When the Cu_Ru + B_i defect complex in elemental ruthenium (P6$_3$/mmc) (supercell of 96 sites, pair distance 3.31 Å, 3 shared host neighbours, B with 6 neighbouring Ru) is calculated with PBEsol on rescaled r²SCAN geometries (remark: not checked against measurements), the binding energy (positive if they attract) is 0.114 eV.
When one C atom on free-standing graphene with a divacancy whose 4 rim atoms are replaced by N and O in turn is calculated with RPBE-D3(0) on r²SCAN+rVV10 geometries (remark: barely checked against measurements; a lower state that displaces an atom of the sheet isn't counted), the binding energy (at its deepest site, against the free atom, positive if bound) is 3.02 eV and the energy relative to an adatom on the pristine sheet (at its deepest site) is -1.88 eV.
When one Cs atom on free-standing monolayer 1H-MoSe2 with a vacancy of one Mo and all its six Se neighbours is calculated with RPBE on r²SCAN+rVV10 geometries (remark: the same calculation in r2SCAN+rVV10 missed its lab check; the empty opening is metastable), the binding energy (at its deepest site, against the free atom, positive if bound) is 3.10 eV, the energy relative to the free atom (at the transition state for passing through) is -1.59 eV, the energy relative to an adatom on the pristine sheet (at its deepest site) is -2.10 eV and the energy relative to an adatom on the pristine sheet (at the transition state for passing through) is -0.59 eV.
We ran PBEsol on rescaled r²SCAN geometries on the Co_Cu + H_i defect complex in copper (Fm-3m) (supercell with 108 lattice sites) (remark: not checked against measurements) and found that its binding energy (of the most stable configuration found, positive if they attract) is 0.209 eV.
We ran RPBE on rescaled r²SCAN geometries on the complex of two ruthenium atoms replacing two molybdenum atoms in molybdenum (Im-3m) (supercell with 108 lattice sites) (remark: the same calculation in r2SCAN missed its lab check on indium's pairs in Cu and Ag) and found that its binding energy (of the most stable configuration found, positive if they attract) is 0.113 eV.
When one Zn atom on free-standing monolayer 1T-TiS2 with one S vacancy in the upper face is calculated with HSE06+rVV10 on r²SCAN+rVV10 geometries (remark: the same calculation in r2SCAN+rVV10 missed its lab check), the binding energy (at its deepest site, against the free atom, positive if bound) is 1.07 eV, the energy relative to the free atom (at the transition state for passing through) is 0.55 eV, the energy relative to an adatom on the pristine sheet (at its deepest site) is -0.37 eV and the energy relative to an adatom on the pristine sheet (at the transition state for passing through) is 1.25 eV.
We ran r²SCAN+rVV10 on one Pd adatom on free-standing monolayer 1H-MoS$_2$ with two S vacancies, one per face at the closest possible separation, under 4% biaxial tensile strain (remark: this method missed its lab check) and found that its binding energy (at its deepest site, against the free atom, positive if bound) is 4.65 eV, its energy relative to the free atom (at the transition state for passing through) is -3.42 eV, its energy relative to bulk Pd (at its deepest site) is -0.21 eV, its energy relative to bulk Pd (at the transition state for passing through) is 1.02 eV, its energy relative to an adatom on the pristine sheet (at its deepest site) is -1.76 eV and its energy relative to an adatom on the pristine sheet (at the transition state for passing through) is -0.53 eV.
When one Re atom on free-standing graphene with a 555-777 divacancy is calculated with r²SCAN+rVV10 (remark: this method missed its lab check), the binding energy (at its deepest site, against the free atom, positive if bound) is 2.06 eV, the energy relative to the free atom (at the transition state for passing through) is -0.18 eV, the energy relative to bulk Re (at its deepest site) is 5.90 eV, the energy relative to bulk Re (at the transition state for passing through) is 7.78 eV, the energy relative to an adatom on the pristine sheet (at its deepest site) is -1.89 eV and the energy relative to an adatom on the pristine sheet (at the transition state for passing through) is -0.02 eV.
When one Si atom on free-standing monolayer h-BN with a 21.8° tilt grain boundary of pentagons and heptagons containing B–B bonds (the two faces of the relaxed defect are inequivalent, one labelled upper) is calculated with HSE06-D3(BJ) on r²SCAN+rVV10 geometries (remark: barely checked against measurements), the binding energy (at its deepest site, against the free atom, positive if bound) is 1.45 eV and the energy relative to an adatom on the pristine sheet (at its deepest site) is -0.67 eV.
We ran r2SCAN on the C-N pair (interstitial C and interstitial N) in Rh (Fm-3m) (108-site supercell, 4.05 Å apart, sharing 1 host neighbour, C beside 6 Rh, N beside 6 Rh) (remark: not checked against measurements) and found that its binding energy (positive if they attract) is -0.266 eV.
We ran r²SCAN+rVV10 on lone vanadium adatom on suspended monolayer 1H-MoSe$_2$ with one oxygen dopant replacing an Se atom of the upper face (remark: this method missed its lab check; a lower state that displaces an atom of the sheet isn't counted) and found that its binding energy (at its deepest site, against the free atom, positive if bound) is 2.62 eV, its energy relative to bulk V (at its deepest site) is 2.29 eV and its energy relative to an adatom on the pristine sheet (at its deepest site) is -0.64 eV.
When the Mn_Co + H_i defect complex in cobalt metal (Fm-3m) (supercell with 108 lattice sites) is calculated with RPBE on rescaled r²SCAN geometries (remark: not checked against measurements), the binding energy (of the most stable configuration found, positive if they attract) is 0.063 eV.
We ran HSE06+rVV10 on r²SCAN+rVV10 geometries on Sr/1T-SnS$_2$ monolayer with one upper-face S monovacancy (one Sr atom, no substrate) (remark: the same calculation in r2SCAN+rVV10 missed its lab check; a lower state that displaces an atom of the sheet isn't counted) and found that its binding energy (at its deepest site, against the free atom, positive if bound) is 4.56 eV and its energy relative to an adatom on the pristine sheet (at its deepest site) is -0.81 eV.
When the interstitial-interstitial N–O complex in ruthenium monoaluminide (Pm-3m) (CsCl type structure, 108-site supercell, 2.42 Å apart, sharing 1 host neighbour, N beside 2 Al and 4 Ru, O beside 2 Al and 2 Ru) is calculated with PBEsol on rescaled r²SCAN geometries (remark: not checked against measurements; the interaction reaches far, so further shells and periodic images may matter), the binding energy (positive if they attract) is -0.436 eV.
When one Hf atom on free-standing monolayer 1H-MoTe2 with one Mo vacancy is calculated with RPBE on r²SCAN+rVV10 geometries (remark: the same calculation in r2SCAN+rVV10 missed its lab check), the binding energy (at its deepest site, against the free atom, positive if bound) is 10.07 eV and the energy relative to an adatom on the pristine sheet (at its deepest site) is -8.77 eV.
When one F atom on free-standing monolayer 1H-WSe2 with one Se vacancy in the upper face is calculated with HSE06-D3(BJ) on r²SCAN+rVV10 geometries (remark: barely checked against measurements), the binding energy (at its deepest site, against the free atom, positive if bound) is 4.04 eV, the energy relative to ½ F2 (at its deepest site) is -3.29 eV and the energy relative to an adatom on the pristine sheet (at its deepest site) is -2.79 eV.